Calculated properties

Q: What does ωB97M-V//ωB97X-D3(BJ) give for gaseous CrS⁻ (anion of: chromium monosulfide)?
A: The GS spin multiplicity is 6.

Q: What does r2SCAN molecular dynamics give for the recoil ejection of H from the surface of clean W(110) + 3.5 H/nm² (T = 0 K, cell area A = 0.85 nm², outward recoil ⊥ surface, outermost H bound to 3 substrate W atoms) (remark: this method missed its lab check on differences between elements' cohesive energies; from the kinematics of one elastic head-on hit from behind, so not a sputtering threshold)?
A: The lowest helium-ion bombardment energy capable of producing the threshold recoil is 5.08 eV, the lowest neon-ion bombardment energy capable of producing the threshold recoil is 18.0 eV, the lowest argon-ion bombardment energy capable of producing the threshold recoil is 34.0 eV, the lowest krypton-ion bombardment energy capable of producing the threshold recoil is 69.5 eV, the lowest xenon-ion bombardment energy capable of producing the threshold recoil is 108 eV and the minimum incident electron energy to transfer the threshold recoil energy is 1.50 keV.

Q: What does RPBE-D3//r2SCAN+rVV10 give for SiH₃(NiPr₂) adsorbate on a clean bixbyite Y₂O₃(111) slab (coverage 0.52 × 10¹⁴ cm⁻², molecular state) (remark: not checked against measurements)?
A: The ΔE_ads (negative means binding) is -1.38 eV.

Q: What does transition-state theory on HSE06-D3(BJ)//r2SCAN+rVV10 give for the etch step (*Si)3SiH + Cl2(g) → (*Si)3SiCl + HCl(g) (Cl2 replacing H) on Si(111), with one H on each top Si atom (1.15 nm² cell) (remark: r2SCAN+rVV10 missed its lab check on barriers; a lower path may exist)?
A: The log10(rate/s⁻¹) per free site, from the gas at 1 Torr and 25 °C is -1.5, the log10(rate/s⁻¹) per free site, from the gas at 1 Torr and 250 °C is 0.5, the log10(rate/s⁻¹) per free site, from the gas at 1 Torr and 600 °C is 1.7, the lg(k/s⁻¹) at 25 °C, reactant already adsorbed is 4.6, the lg(k/s⁻¹) at 250 °C, reactant already adsorbed is 8.1 and the lg(k/s⁻¹) at 600 °C, reactant already adsorbed is 10.0.

Task: estimate the ωB97M-V//ωB97X-D3(BJ) result for dissociative electron capture by gaseous MoCl₂Br₂ to give MoCl₂Br + Br⁻ (remark: not checked against measurements).
Answer: thermodynamic threshold (T = 0 K) -0.60 eV

Q: What does r2SCAN+rVV10 on rev-vdW-DF2 geometries give for an ordered monolayer of the sulfonic acid C12H26O3S (R-SO3H → RSO3* + ½ H2, R = dodecyl) on Cu(100) (clean surface) (remark: this kind of calculation missed its lab check)?
A: The surface density that minimises the energy per adsorbed molecule (3.94, 4.51 and 5.26 compared) is 4.51 molecules/nm².

Q: What does r2SCAN+rVV10//rev-vdW-DF2 give for the reaction SiHI3* → SiI3* + H* on Si-terminated Mo3Si(110) (remark: not checked against measurements)?
A: The reaction energy for separately adsorbed reactants and products is -0.14 eV.

Q: What does r2SCAN give for an O atom (bonded to 2 In, 1 Ga and 1 Zn; 3.61 Å from the defect) at an O vacancy (charge +2; the missing O was bonded to 2 In and 1 Ga; nearest metals In at 2.4 Å, In at 2.5 Å, Ga at 2.9 Å, Ga at 3.0 Å and Zn at 3.1 Å) in low-density amorphous InGaZnO₄ (5.53 g/cm³) (remark: not checked against measurements; a learned potential made the glass; without the cell's charged background, about 0.2 eV higher per unit of positive charge; with the core hole its sign may differ)?
A: The initial-state contribution to the O 1s binding energy shift from the average over O atoms in the defect-free film is 0.55 eV and the initial-state O 1s core-level shift (CLS) from the same atom's binding energy in the pristine structure is 0.05 eV.

Task: estimate the r2SCAN result for an isolated 1.9 nm thick (110) slab of RuAl (space group Pm3̄m, cubic) (9-atomic-layer slab, ordered O adsorption on the top side at a coverage of 7.9 × 10¹⁴ atoms/cm², conduction along [001] at 300 K) (remark: not checked against measurements; magnetic here, unlike the bulk, perhaps spuriously; functionals differ widely on its moments).
Answer: ballistic conductance per unit width 26.7 G₀/nm, ballistic conductance per unit cross-sectional area 1.09 ×10¹⁵ S/m², ballistic conductance per area normalized to the bulk value 0.860, ratio of electrical conductivity to that of the bulk for a common constant relaxation time 0.672, majority-spin fraction of the ballistic conductance 50 % and ballistic conductance normalised by that of the bare film for the same transport direction 0.926

Task: estimate the PBE0-D3(BJ)//ωB97X-D3(BJ) result for electron ionization of gaseous ScH with loss of a neutral hydrogen atom to leave Sc⁺ + 2e⁻ (remark: not checked against measurements; a ground state's spin is unsure).
Answer: thermodynamic threshold (T = 0 K) 8.64 eV

Task: estimate the HSE06 + Boltzmann transport with a constant mean free path result for BaZn₂ (space group C2/c, monoclinic) (r²SCAN geometry, cell setting with c < b < a) (remark: the same calculation in r2SCAN missed its lab check; in the main functional it relaxed into a higher symmetry; the mean Hall coefficient's sign depends on the scattering that is assumed).
Answer: orientationally averaged weak-field ordinary Hall coefficient at 295 K -4.92 ×10⁻¹⁰ m³/C

Q: What does transition-state theory on rev-vdW-DF2//r2SCAN+rVV10 give for the reaction Si2H6(g) → SiH3* + SiH3* (dissociative adsorption; SiH3 goes to the Si atom and SiH3 to the Ge atom) at the two atoms of one dimer (bare Si and bare Ge) on otherwise H-passivated Si(001)-2×1 surface (2.36 nm² supercell) (remark: r2SCAN+rVV10 missed its lab check on barriers)?
A: The common logarithm of the rate constant in s⁻¹ for the adsorbed reactant to cross the barrier at 800 °C is 8.6 and the common logarithm of the rate constant in s⁻¹ for the adsorbed reactant to cross the barrier at 1000 °C is 9.1.

Q: What does PBEsol on HSE06 geometries give for Mg on Zr's site in monoclinic ZrO2 (space group P21/c) (charge -1, spin 1/2, about C1 symmetry, nucleus: O with 2 Zr at 1.99 to 2.02 Å and 1 Mg at 2.14 Å, 2.76 Å from the atom with the most spin) (remark: this charge is never the stable one)?
A: The Fermi contact hyperfine coupling a_iso of ¹⁷O is -3.42 MHz, the ¹⁷O dipolar hyperfine coupling T (A∥ = a_iso + 2T) is -9.40 MHz, the ¹⁷O CQ is 1.27 MHz and the atomic spin population (Voronoi partitioning) is 0.060 electrons.

Task: estimate the ωB97M-V//ωB97X-D3(BJ) result for the gas-phase dissociation SrMe2 → SrMe + CH3 (remark: not checked against measurements).
Answer: bond dissociation energy (BDE) at 0 K 2.10 eV

Task: estimate the r2SCAN result for an O atom (neighbours Zn at 1.97 Å (which has 4 O), Zn at 1.99 Å (4 O), In at 2.16 Å (6 O), In at 2.24 Å (6 O); H at 2.16 Å; 2.16 Å from the defect) at interstitial H (charge 0; as H on metal; nearest metals Zn at 1.8 Å, Ga at 2.6 Å, Zn at 2.8 Å, In at 2.8 Å and In at 3.1 Å) in amorphous 4:2:3 indium-gallium-zinc oxide (remark: a learned potential made the glass; the structure isn't a minimum in HSE06; this form is never the stable one in HSE06).
Answer: spin-up minus spin-down s-electron count in the atomic PAW sphere 0.008 electrons and atomic p spin population (PAW sphere) 0.133 electrons

Task: estimate the HSE06 result for mercury on the hafnium site in monoclinic HfO₂ (space group P2₁/c, monoclinic) (spin magnetic moments of 0 and 1 μB in charge states 0 and -1, respectively) (remark: a lower electronic state was found; the host also self-traps holes; such energies were too low in their lab check).
Answer: vertical photoionisation energy for hole release from charge state 0 5.58 eV

Task: estimate the LDA result for monoclinic (P21/c) HfO2 with Sr on 9.38% of the cation sites and compensating vacancies on 4.69% of the O sites (stress-free, one quasi-random Hf29Sr3O61 cell) (remark: not checked against measurements).
Answer: short lattice constant of the pseudocubic cell 5.111 angstrom, intermediate pseudo-cubic cell parameter 5.146 angstrom and pseudocubic long-axis length 5.270 angstrom

Task: estimate the r2SCAN+rVV10//rev-vdW-DF2 result for the reaction cyclo[C(CH2CH3)(SiI3)CHCHCHCH]* → cyclo[C(CH2CH3)(SiI2)CHCHCHCH]* + I* on Si-terminated CoSi2(111) (remark: the same calculation in rev-vdW-DF2 missed its lab check).
Answer: activation energy (Ea) relative to the adsorbed reactant state 0.37 eV and apparent activation energy relative to the gas-phase reactant -0.46 eV

Q: What does a collision-limit estimate on PBE0-D3(BJ) give for the gas-phase reaction Co(CO)2(NO)(CNMe) → Co(CO)2(NO) + CNMe (CNMe: methyl isocyanide) (remark: not checked against measurements; the functionals disagree widely)?
A: The log10 of the upper limit to the high-pressure-limit rate constant (s⁻¹) at 200 °C is 0.6, the log10 of the upper limit to the high-pressure-limit rate constant (s⁻¹) at 300 °C is 3.7 and the log10 of the upper limit to the high-pressure-limit rate constant (s⁻¹) at 400 °C is 5.8.

Q: What does ωB97M-V//ωB97X-D3(BJ) give for the reaction HfCl₃(OH)(g) → HfCl₃(g) + OH(g) (remark: not checked against measurements)?
A: The bond dissociation energy (BDE) at 0 K is 5.78 eV.

Task: estimate the HSE06 on r2SCAN+rVV10 geometries result for Ca-doped antipolar orthorhombic Pbca ZrO₂ with 3.12% Ca on the cation sites and 1.56% charge-compensating O vacancies on the O sites (film constrained in plane to the (111) net of the polar phase, biaxially strained by -3%, own lowest-energy orientation, alloy modeled by one Zr₃₁CaO₆₃ SQS) (remark: not checked against measurements).
Answer: energy difference from the polar Pca2_1 film, E − E_film(Pca2_1) -16.3 meV per formula unit

Task: estimate the CCSD(T)-corrected RPA+rSE//r2SCAN+rVV10 result for EtOH adsorbed on α-cristobalite SiO2(101) with 4.9 Si-CH3 per nm² (coverage 0.61 × 10¹⁴ cm⁻², molecular state) (remark: not checked against measurements).
Answer: ΔE_ads (negative means binding) -0.37 eV

Q: What does r2SCAN+rVV10 give for the reaction Si-C + H2O → Si-OH + H-C of one molecule with one Si-C bond in amorphous hydrogenated silicon carbonitride (a-SiCN:H) containing 21 at.% hydrogen (Si₄₆N₃₂C₂₆H₂₈ model) (for cleavage of one typical 2.08 Å bond between the Si under attack (bound to 1 H, 1 N, 2 C) and the departing C (bound to 1 H, 3 Si, at 93°, 120° and 138° to that bond)) (remark: this method missed its lab check on reaction energies; the glass is a bond-switching model; other bonds change too; this glass's gap and easiest reactions may be those of defects)?
A: The ΔGr (T = 25 °C, pi = 1 bar for every gas) is -0.50 eV, the ΔGr (T = 400 °C, pi = 1 bar for every gas) is 0.16 eV and the ΔGr (T = 900 °C, pi = 1 bar for every gas) is 1.02 eV.

Task: estimate the r2SCAN+rVV10 result for polar orthorhombic (Pca21) Hf₀.₅Zr₀.₅O₂ with Cd on 6.25% of the cation sites and compensating vacancies on 3.12% of the O sites (zero stress, single Hf₁₅Zr₁₅Cd₂O₆₂ SQS, single domain, axis 1 ∥ long axis, axis 3 ∥ P (fluorite reference)) (remark: not checked against measurements).
Answer: piezoelectric stress coefficient e33 -1.17 C/m², piezoelectric stress coefficient e31 -1.05 C/m², piezoelectric stress coefficient e32 -1.51 C/m², piezoelectric stress coefficient e15 -0.10 C/m² and piezoelectric stress coefficient e24 0.58 C/m²